Simulation summary

Ti4VC4 in I4/m was studied in HSE, where its density of states within about 0.2 eV of the Fermi energy equals 0.351 states/eV per atom.
Within GGA-PBEsol, RuPt5 in Cmmm is found to have a density of states within about 0.2 eV of the Fermi energy of 1.535 states/eV per atom, a shear modulus (VRH average) of 106.1 GPa, a modulus of elasticity (Hill average) of 284.4 GPa, a ν_H of 0.340, an aggregate compressional wave velocity V_P of 4.656 km/s and a v_t (polycrystal) of 2.291 km/s.
Within DFT-LDA, Al3Ru2 in P-3m1 (on the lattice of Al3Ni2) is found to have a density of states within about 0.2 eV of the Fermi energy of 0.275 states/eV per atom.
MgYAlSi2 in P3m1, trigonal was studied in r²SCAN, where its density of states within about 0.2 eV of the Fermi energy equals 0.145 states/eV per atom.
Within r²SCAN+SOC, YScGe2 in Amm2 is found to have a density of states within about 0.2 eV of the Fermi energy of 0.475 states/eV per atom and a mean magnitude of the group velocity on the Fermi surface of 4.764 10⁵ m/s.
Within GGA-PBEsol, Pt5Al3 in Cmmm, orthorhombic is found to have a density of states within about 0.2 eV of the Fermi energy of 0.310 states/eV per atom, a shear modulus (VRH average) of 82.92 GPa, a modulus of elasticity (Hill average) of 221.8 GPa, a ν_H of 0.337, an aggregate compressional wave velocity V_P of 4.711 km/s and a v_t (polycrystal) of 2.334 km/s.
Within PBEsol+SOC, Ti2ZrVGe2 in P-4m2 (-0.5% biaxial strain in the (001) plane) is found to have a density of states within about 0.2 eV of the Fermi energy of 0.885 states/eV per atom.
BaSrPdAl in R3m, rhombohedral was studied in optB86b-vdW, where its density of states within about 0.2 eV of the Fermi energy equals 0.955 states/eV per atom and its mean magnitude of the group velocity on the Fermi surface equals 3.134 10⁵ m/s.
WP2 in Cmc2_1, orthorhombic (+2% (100) biaxial strain, out-of-plane dimension fixed) was studied in MS2, where its density of states within about 0.2 eV of the Fermi energy equals 0.175 states/eV per atom.
SnGe2Si2 in R3m, rhombohedral was studied in DFT-LDA, where its density of states within about 0.2 eV of the Fermi energy equals 0.034 states/eV per atom.
LaYAl2In2 in P-3m1, trigonal was studied in r²SCAN, where its density of states within about 0.2 eV of the Fermi energy equals 0.474 states/eV per atom, its shear modulus (VRH average) equals 44.92 GPa, its modulus of elasticity (Hill average) equals 109.7 GPa, its C11 equals 140.7 GPa, its C12 equals 37.94 GPa and its C13 equals 48.01 GPa.
Within GGA-PBEsol, HgInBiSe in R3m, rhombohedral is found to have a density of states within about 0.2 eV of the Fermi energy of 0.124 states/eV per atom.
Within SOGGA, Nb2WCN2 in Amm2, orthorhombic is found to have a density of states within about 0.2 eV of the Fermi energy of 0.181 states/eV per atom.
Within WC, HfAlS in P4/nmm, tetragonal is found to have a density of states within about 0.2 eV of the Fermi energy of 0.337 states/eV per atom.
Y2ZrN3 in P-3m1, trigonal was studied in BLYP, where its density of states within about 0.2 eV of the Fermi energy equals 0.204 states/eV per atom.
Within r²SCAN+D3(BJ), Lu2ZrN2 in R-3m, rhombohedral is found to have a density of states within about 0.2 eV of the Fermi energy of 0.439 states/eV per atom.
alpha-Ti in P6_3/mmc, hexagonal ([0001]–[11-20] shear strain: +1.8%) was studied in HSE03, where its density of states within about 0.2 eV of the Fermi energy equals 0.670 states/eV per atom, its mean magnitude of the group velocity on the Fermi surface equals 3.739 10⁵ m/s, its strain-induced change in total energy equals 1.197 meV/atom and its shear component of the stress tensor equals 1.186 GPa.
AgSnF6 in P-1, triclinic (ε_biax = +3% in the (001) plane) was studied in LAK, where its density of states within about 0.2 eV of the Fermi energy equals 0.607 states/eV per atom.
Within r²SCAN+SOC, InB3AsSb3 in P3m1, trigonal is found to have a density of states within about 0.2 eV of the Fermi energy of 0.250 states/eV per atom.
HfTe2 in P6_3mc, hexagonal (ε_biax = +2% in the (0001) plane) was studied in LDA (VWN), where its density of states within about 0.2 eV of the Fermi energy equals 0.267 states/eV per atom.
Within GGA-PBEsol, ZrCu3S4 in P-43m (remark: doubtful: the average over energy may be far from the value at the Fermi level itself, and can even change the other way) is found to have a density of states within about 0.2 eV of the Fermi energy of 0.976 states/eV per atom.
Within vdW-DF2, Ti4ZrCu in P4/mmm, tetragonal is found to have a density of states within about 0.2 eV of the Fermi energy of 1.199 states/eV per atom.
Within DFT-LDA, ZrAl2Ga in I4/mmm, tetragonal (lattice fixed to that of ZrAl2Si) is found to have a density of states within about 0.2 eV of the Fermi energy of 0.288 states/eV per atom and a mean magnitude of the group velocity on the Fermi surface of 6.952 10⁵ m/s.
Within r²SCAN+SOC, ZrV2C2 in Immm, orthorhombic (lattice fixed to that of TiV2C2) is found to have a density of states within about 0.2 eV of the Fermi energy of 0.363 states/eV per atom.